{"compound": "the reaction AlH3Br* → AlH2Br* + H* on Al-terminated γ-TiAl(110)", "method": "harmonic transition-state theory on optB88-vdW//rev-vdW-DF2", "remark": "the same calculation in rev-vdW-DF2 missed its lab check on barriers; a bond is so stretched that an adsorbate may be little more than its pieces", "log10 of the forward rate constant in s⁻¹ (200 °C)": 11.6, "log10 of the forward rate constant in s⁻¹ (300 °C)": 11.9, "log10 of the forward rate constant in s⁻¹ (400 °C)": 12.1, "log10 of the backward rate constant in s⁻¹ (300 °C, per site at unit coverages)": 9.8}
{"compound": "*SiBrCl2 → *SiCl2 + *Br on t-MoSi2(112) (tetragonal phase, Si-terminated)", "method": "harmonic transition-state theory on rev-vdW-DF2", "remark": "this method missed its lab check on barriers", "log10 of the forward rate constant in s⁻¹ (200 °C)": 10.8, "log10 of the forward rate constant in s⁻¹ (300 °C)": 11.1, "log10 of the forward rate constant in s⁻¹ (400 °C)": 11.3, "log10 of the backward rate constant in s⁻¹ (300 °C, per site at unit coverages)": 7.6}
{"compound": "splitting of surface-bound Si2H6 into 2 surface-bound SiH3 fragments on the ruthenium/silicon-terminated (110) face of CsCl-type RuSi", "method": "harmonic transition-state theory on optB88-vdW//rev-vdW-DF2", "remark": "the same calculation in rev-vdW-DF2 missed its lab check on barriers; an adsorbate has partly split; it probably has a faster way to split", "log10 of the forward rate constant in s⁻¹ (200 °C)": 4.7, "log10 of the forward rate constant in s⁻¹ (300 °C)": 6.3, "log10 of the forward rate constant in s⁻¹ (400 °C)": 7.4}
{"compound": "loss of one H atom from adsorbed CH3C to the surface, forming CH2C* and H*, on Si-terminated NbSi2(10-12)", "method": "harmonic transition-state theory on optB88-vdW//rev-vdW-DF2", "remark": "the same calculation in rev-vdW-DF2 missed its lab check on barriers; the barrier may be too low, as DFT didn't follow the whole path", "log10 of the forward rate constant in s⁻¹ (200 °C)": 4.8, "log10 of the forward rate constant in s⁻¹ (300 °C)": 6.2, "log10 of the forward rate constant in s⁻¹ (400 °C)": 7.2, "log10 of the backward rate constant in s⁻¹ (300 °C, per site at unit coverages)": 6.3}
{"compound": "bond scission of adsorbed Al(CH3)Br2 that gives AlBr2* and CH3* on the Al-terminated (110) surface of Al3Ta", "method": "harmonic transition-state theory on rev-vdW-DF2", "remark": "this method missed its lab check on barriers; no saddle, and the path may rise further", "log10 of the forward rate constant in s⁻¹ (200 °C)": 7.7, "log10 of the forward rate constant in s⁻¹ (300 °C)": 8.5, "log10 of the forward rate constant in s⁻¹ (400 °C)": 9.0, "log10 of the backward rate constant in s⁻¹ (300 °C, per site at unit coverages)": 12.8, "log10 of the reaction probability per collision from the gas (300 °C)": 0.0}
{"compound": "scission of surface-bound Ru(CH3)(CO)2 into surface-bound Ru(CO)2 and CH3 on Ru(0001)", "method": "harmonic transition-state theory on rev-vdW-DF2", "remark": "this method missed its lab check on barriers; no saddle, as the path falls straight to the products", "log10 of the forward rate constant in s⁻¹ (200 °C)": 7.2, "log10 of the forward rate constant in s⁻¹ (300 °C)": 8.2, "log10 of the forward rate constant in s⁻¹ (400 °C)": 8.9, "log10 of the backward rate constant in s⁻¹ (300 °C, per site at unit coverages)": 5.2}
{"compound": "the reaction Al(N(CH3)2)(CH3)2* → Al(CH3)2* + N(CH3)2* on Mo(321)", "method": "harmonic transition-state theory on optB88-vdW//rev-vdW-DF2", "remark": "the same calculation in rev-vdW-DF2 missed its lab check on barriers", "log10 of the forward rate constant in s⁻¹ (200 °C)": 11.9, "log10 of the forward rate constant in s⁻¹ (300 °C)": 12.1, "log10 of the forward rate constant in s⁻¹ (400 °C)": 12.2, "log10 of the backward rate constant in s⁻¹ (300 °C, per site at unit coverages)": 5.3, "log10 of the reaction probability per collision from the gas (300 °C)": 0.0}
{"compound": "step in which adsorbed TiF4 and adsorbed AlH2 react to give adsorbed AlH2F and adsorbed TiF3 on Al-terminated Al3Ti(110)", "method": "harmonic transition-state theory on optB88-vdW//rev-vdW-DF2", "remark": "the same calculation in rev-vdW-DF2 missed its lab check on barriers; the saddle has no imaginary mode on a rigid slab", "log10 of the forward rate constant in s⁻¹ (200 °C, per site at unit coverages)": 7.0, "log10 of the forward rate constant in s⁻¹ (300 °C, per site at unit coverages)": 8.0, "log10 of the forward rate constant in s⁻¹ (400 °C, per site at unit coverages)": 8.8, "log10 of the backward rate constant in s⁻¹ (300 °C, per site at unit coverages)": 11.4}
{"compound": "reaction of adsorbed SiI with adsorbed H to give adsorbed HI and adsorbed Si on the Si-terminated (110) surface of Mo3Si", "method": "harmonic transition-state theory on rev-vdW-DF2", "remark": "this method missed its lab check on barriers; the path may rise further; only an estimate, as no saddle converged", "log10 of the forward rate constant in s⁻¹ (200 °C, per site at unit coverages)": -0.1, "log10 of the forward rate constant in s⁻¹ (300 °C, per site at unit coverages)": 2.4, "log10 of the forward rate constant in s⁻¹ (400 °C, per site at unit coverages)": 4.1, "log10 of the backward rate constant in s⁻¹ (300 °C, per site at unit coverages)": 6.2}
{"compound": "reaction AlH(acac)* → AlH* + acac* on Al-terminated θ-CuAl2(001)", "system": "acac: acetylacetonate", "method": "harmonic transition-state theory on optB88-vdW//rev-vdW-DF2", "remark": "the same calculation in rev-vdW-DF2 missed its lab check on barriers; the surface itself rearranges", "log10 of the forward rate constant in s⁻¹ (200 °C)": 4.0, "log10 of the forward rate constant in s⁻¹ (300 °C)": 5.6, "log10 of the forward rate constant in s⁻¹ (400 °C)": 6.8, "log10 of the backward rate constant in s⁻¹ (300 °C, per site at unit coverages)": 8.1}
{"compound": "*SiH2OCH(CH2N(CH3)2)(CH3) → *dmap + *SiH2 step on nickel (111)", "system": "dmap: 1-dimethylamino-2-propoxide", "method": "harmonic transition-state theory on RPBE//rev-vdW-DF2", "log10 of the forward rate constant in s⁻¹ (200 °C)": 1.6, "log10 of the forward rate constant in s⁻¹ (300 °C)": 3.6, "log10 of the forward rate constant in s⁻¹ (400 °C)": 5.0, "log10 of the backward rate constant in s⁻¹ (300 °C, per site at unit coverages)": 7.0}
{"compound": "the reaction SiH2F2* → SiHF2* + H* on Si-terminated NiSi2(111)", "method": "harmonic transition-state theory on rev-vdW-DF2", "remark": "this method missed its lab check on barriers", "log10 of the forward rate constant in s⁻¹ (200 °C)": 6.3, "log10 of the forward rate constant in s⁻¹ (300 °C)": 7.2, "log10 of the forward rate constant in s⁻¹ (400 °C)": 7.9, "log10 of the backward rate constant in s⁻¹ (300 °C, per site at unit coverages)": 2.6, "log10 of the reaction probability per collision from the gas (300 °C)": -6.2}
{"compound": "SiH2N(C(CH3)(NCH3))(CH3)* → Me-amd* + SiH2* on the Co/Si-terminated CoSi(100) surface", "system": "Me-amd: N,N'-dimethylacetamidinate", "method": "harmonic transition-state theory on RPBE//rev-vdW-DF2", "log10 of the forward rate constant in s⁻¹ (200 °C)": 11.1, "log10 of the forward rate constant in s⁻¹ (300 °C)": 11.4, "log10 of the forward rate constant in s⁻¹ (400 °C)": 11.6, "log10 of the backward rate constant in s⁻¹ (300 °C, per site at unit coverages)": 7.9}
{"compound": "the reaction cyclo[CCHCHCHCH]* → CHCHCHCHC* on Si-terminated ZrSi2(021) (axes c < a < b)", "method": "harmonic transition-state theory on optB88-vdW//rev-vdW-DF2", "remark": "the same calculation in rev-vdW-DF2 missed its lab check on barriers", "log10 of the forward rate constant in s⁻¹ (200 °C)": 4.3, "log10 of the forward rate constant in s⁻¹ (300 °C)": 6.0, "log10 of the forward rate constant in s⁻¹ (400 °C)": 7.1, "log10 of the backward rate constant in s⁻¹ (300 °C)": 7.3}
{"compound": "the reaction AlH(MeCp)* → AlH* + (MeCp)* on Al/Sc-terminated Al3Sc(111)", "method": "harmonic transition-state theory on r²SCAN+rVV10//rev-vdW-DF2", "remark": "the same calculation in rev-vdW-DF2 missed its lab check on barriers", "log10 of the forward rate constant in s⁻¹ (200 °C)": 6.4, "log10 of the forward rate constant in s⁻¹ (300 °C)": 7.6, "log10 of the forward rate constant in s⁻¹ (400 °C)": 8.5, "log10 of the backward rate constant in s⁻¹ (300 °C, per site at unit coverages)": 5.1}
{"compound": "the reaction Ir(cod)* → Ir(cyclo[CCH2CH2CHCHCH2CH2CH])* + H* on Ir(111)", "system": "cod: 1,5-cyclooctadiene", "method": "harmonic transition-state theory on RPBE//rev-vdW-DF2", "log10 of the forward rate constant in s⁻¹ (200 °C)": 1.1, "log10 of the forward rate constant in s⁻¹ (300 °C)": 3.0, "log10 of the forward rate constant in s⁻¹ (400 °C)": 4.3, "log10 of the backward rate constant in s⁻¹ (300 °C, per site at unit coverages)": 5.5}
{"compound": "surface reaction AlF3_ads → AlF2_ads + F_ads on NiAl(110), Al/Ni termination", "method": "harmonic transition-state theory on rev-vdW-DF2", "remark": "this method missed its lab check on barriers; no saddle was found on the path", "log10 of the forward rate constant in s⁻¹ (200 °C)": 6.7, "log10 of the forward rate constant in s⁻¹ (300 °C)": 8.1, "log10 of the forward rate constant in s⁻¹ (400 °C)": 9.0, "log10 of the backward rate constant in s⁻¹ (300 °C, per site at unit coverages)": 13.1, "log10 of the reaction probability per collision from the gas (300 °C)": 0.0}
{"compound": "reaction AlCpCl2* → AlCl2* + (Cp)* on Al/Ir-terminated IrAl(110)", "method": "harmonic transition-state theory on rev-vdW-DF2", "remark": "this method missed its lab check on barriers", "log10 of the forward rate constant in s⁻¹ (200 °C)": 5.2, "log10 of the forward rate constant in s⁻¹ (300 °C)": 6.9, "log10 of the forward rate constant in s⁻¹ (400 °C)": 8.1, "log10 of the backward rate constant in s⁻¹ (300 °C, per site at unit coverages)": 6.7, "log10 of the reaction probability per collision from the gas (300 °C)": 0.0}
{"compound": "SiCl2CH2CHCH2(ads) → CH2CHCH2(ads) + SiCl2(ads) on RhSi(011) with Si termination, MnP structure type, axes b < a < c", "method": "harmonic transition-state theory on rev-vdW-DF2", "remark": "this method missed its lab check on barriers", "log10 of the forward rate constant in s⁻¹ (200 °C)": 10.1, "log10 of the forward rate constant in s⁻¹ (300 °C)": 10.8, "log10 of the forward rate constant in s⁻¹ (400 °C)": 11.3, "log10 of the backward rate constant in s⁻¹ (300 °C, per site at unit coverages)": 8.3}
{"compound": "ligand dissociation step Al[MeC(NiPr)2](C2H5)* → Al(C2H5)* + MeC(NiPr)2* on the Al/Co-terminated (110) facet of CoAl", "system": "iPr-amd: N,N'-diisopropylacetamidinate", "method": "harmonic transition-state theory on RPBE//rev-vdW-DF2", "log10 of the forward rate constant in s⁻¹ (200 °C)": -0.3, "log10 of the forward rate constant in s⁻¹ (300 °C)": 1.7, "log10 of the forward rate constant in s⁻¹ (400 °C)": 3.1, "log10 of the backward rate constant in s⁻¹ (300 °C, per site at unit coverages)": 5.5}
{"compound": "loss of one H atom from adsorbed CH3CCHCCH2 to the surface, forming CH2CCHCCH2* and H*, on Al-terminated RuAl(100)", "method": "harmonic transition-state theory on rev-vdW-DF2", "remark": "this method missed its lab check on barriers", "log10 of the forward rate constant in s⁻¹ (200 °C)": -0.8, "log10 of the forward rate constant in s⁻¹ (300 °C)": 1.4, "log10 of the forward rate constant in s⁻¹ (400 °C)": 3.0, "log10 of the backward rate constant in s⁻¹ (300 °C, per site at unit coverages)": 6.2}
{"compound": "the reaction SiCl3* → SiCl2* + Cl* on Si-terminated TiSi(210) (axes b < c < a)", "method": "harmonic transition-state theory on rev-vdW-DF2", "remark": "this method missed its lab check on barriers", "log10 of the forward rate constant in s⁻¹ (200 °C)": 11.6, "log10 of the forward rate constant in s⁻¹ (300 °C)": 11.8, "log10 of the forward rate constant in s⁻¹ (400 °C)": 12.0, "log10 of the backward rate constant in s⁻¹ (300 °C, per site at unit coverages)": 10.2}
{"compound": "loss of one F atom from adsorbed MoF5 to the surface, forming MoF4* and F*, on Si-terminated Mo5Si3(110)", "method": "harmonic transition-state theory on rev-vdW-DF2", "remark": "this method missed its lab check on barriers; it probably has a faster way to split", "log10 of the forward rate constant in s⁻¹ (200 °C)": 12.3, "log10 of the forward rate constant in s⁻¹ (300 °C)": 12.4, "log10 of the forward rate constant in s⁻¹ (400 °C)": 12.4, "log10 of the backward rate constant in s⁻¹ (300 °C, per site at unit coverages)": 10.2, "log10 of the reaction probability per collision from the gas (300 °C)": 0.0}
{"compound": "reaction Rh(EtCp)(cod)* → Rh(cyclo[CH2CH2CHCHCH2CHCHCH])(EtCp)* + H* on Rh(111)", "system": "cod: 1,5-cyclooctadiene", "method": "harmonic transition-state theory on RPBE//rev-vdW-DF2", "remark": "the reactant is unbound in this method, so this means little", "log10 of the forward rate constant in s⁻¹ (200 °C)": 5.3, "log10 of the forward rate constant in s⁻¹ (300 °C)": 6.6, "log10 of the forward rate constant in s⁻¹ (400 °C)": 7.5}